Crystal  Symmetry  Case  Functional  Remark  Result
α-Al2O3  R-3c  Tc on Al's site, charge -1, spin 1/2, about C3 symmetry, nucleus: O with 4 Al at 1.83 to 2.01 Å, 4.4 Å from the atom with the most spin, mean of 3 alike  r2SCAN on HSE06 geometries  -  ¹⁷O quadrupole coupling constant 2.06 MHz; net unpaired spin inside the atomic Voronoi polyhedron 0.001 electrons
homogeneous gas-phase protolytic reaction between YCl3 and HCOOH producing Y(HCOO)Cl2 and HCl  -  -  transition-state theory with Eckart tunneling on r2SCAN-D4//ωB97X-D3(BJ)  the same calculation in ωB97M-V missed its lab check on rates; in ωB97M-V at 300 °C it's limited by collisions, so only an upper bound; overstated, as the saddle lies below the reactants  log10 k at 100 °C (high-pressure limit, k in cm³ molecule⁻¹ s⁻¹) -9.4; log10 k at 200 °C (high-pressure limit, k in cm³ molecule⁻¹ s⁻¹) -9.4; log10 k at 300 °C (high-pressure limit, k in cm³ molecule⁻¹ s⁻¹) -9.3; log10 k at 400 °C (high-pressure limit, k in cm³ molecule⁻¹ s⁻¹) -9.3